Calculated properties

a mean-field microkinetic model on rev-vdW-DF2 (worse than guessing on published processes) gives thermal ALD of Rh on Rh(100) from Rh(C2H4)2(acac), then NH3 (doses: 10 Pa for 2 s then 100 Pa for 10 s, with 5 s purges, acac: acetylacetonate) (remark: this model missed its lab check; the model has no sink for the precursor's carbon, so any that stays limits growth; saturation is unsure, as dense layers rebuild the surface; no growth of Rh; that may be false, as this functional puts deposition too far uphill) a net per-cycle Rh growth at 400 °C of 0.038 atoms/nm².